First-principles data

a free-standing (111) film of 5 cation layers cut from polar orthorhombic (Pca21) ZrO2, polar axis c, 1×2 cell, with 3 × (OH⁻ added on the positive face and H⁺ added on the negative face) per 92 Å² cell; LDA on r2SCAN+rVV10 geometries (remark: not checked against measurements; sensitive to the arrangement of H); vacuum level difference between the polar faces (positive minus negative): 0.61 eV
free-standing (111) slab of polar orthorhombic (Pca21) HfO2 with 3 cation layers, polar c axis, coverage of 4 H2O per 45 Å² on each face; PBEsol on r2SCAN+rVV10 geometries (remark: not checked against measurements; some molecules are loosely bound and turn easily; sensitive to the arrangement of H); vacuum level difference between the polar faces (positive minus negative): -2.32 eV